Calculated properties

At the DFT-r2SCAN level, Ti5VCrSb [Pmm2] shows a shear modulus of 54 GPa and a tensile modulus of 139 GPa. At the r2SCAN+rVV10 level, Zr2PtSb4 [P-4m2] shows a crystallographic density D_x of 8.84 g/cm^3, a formation energy with respect to competing phases of 141 meV/atom, a cohesive energy per atom of 4.79 eV/atom and a D(E_F) of 0.30 per eV per atom. According to r2SCAN+rVV10, CoIr2S5 [C2/m] has a computed band gap E_g of 0.0 eV. According to DFT-r2SCAN, NaLaTaMoO6 [P21] has a formation energy of -2.9 eV/atom. According to r2SCAN+U, SrMn3O4 [Cm] has a formation energy of -2.2 eV/atom. According to DFT-r2SCAN, Mn2Ti3N3 [I4/mmm] has a highest magnetic moment on any atom of 2.61 μ_B, a magnetization of 0.00 T, a Fermi-level spin polarization magnitude of 0.00 % and a lowest energy among non-FM spin configurations, referenced to FM of -155.3 meV per magnetic atom. At the DFT-r2SCAN level, Mn2GaSb [P4/nmm] shows a shear modulus of 8 GPa and a tensile modulus of 22 GPa. At the DFT-r2SCAN level, CoNi7 [Im-3m] shows a crystallographic density D_x of 9.16 g/cm^3, a formation energy with respect to competing phases of 102 meV/atom, a cohesive energy per atom of 4.57 eV/atom and a D(E_F) of 0.99 per eV per atom.